Calculated properties

Within HSE06 on r²SCAN geometries, a Ga atom (bonded to 4 O; to 5 O without the defect; 2.65 Å from the defect) at interstitial H (charge +1; as a hydroxyl; nearest metals Ga at 2.4 Å, Ga at 2.6 Å, Ga at 2.6 Å, Ga at 3.1 Å and Ga at 3.4 Å) in amorphous Ga2O3 (remark: such values missed their lab check; a learned potential made the glass; includes a lasting rearrangement of the glass) is found to have a gallium-71 quadrupolar coupling C_Q of -18.8 MHz.